Within PBEsol, Cu2Ru3O8 [C2/m] is found to have an electronic density of states near the Fermi level (within about 0.4 eV) of 0.634 states/eV per atom, a spin polarization near E_F of -13.34 % and a largest local magnetic moment (spin contribution) of 0.746 Bohr magnetons.